We ran the RPA on two polymorphs on pyroxene-type BiGaO3 and found that its RPA correction to the energy relative to the starting structure is 0.0 meV atom⁻¹ and its ΔE_RPA relative to the initial structure is 0.0 meV atom⁻¹.